Simulation summary

r²SCAN ΔSCF on r²SCAN+rVV10 geometries run on pristine Pt(111), surface Pt atom (bonded to 9 Pt, and to F of the adsorbate; level with the adsorbate-free surface's top heavy atom; one of 2 alike) beside reacted ClF3 (split into ClF (on Pt) and 2 × F (on Pt)), adsorbed at an areal density of 0.94/nm² (remark: its lab check passed, but had no case like this; other products may be lower) finished: Pt 4f7/2 core-level binding energy relative to E_F (calibrated against one experimental peak) = 71.27 eV, platinum 4f7/2 core-electron binding energy shift (ΔCEBE) from the same level in the substrate = 0.21 eV, Pt 4f7/2 CLS in the initial-state approximation, relative to the substrate peak = 0.20 eV, final-state contribution to the Pt 4f7/2 core-level shift relative to the substrate peak = 0.01 eV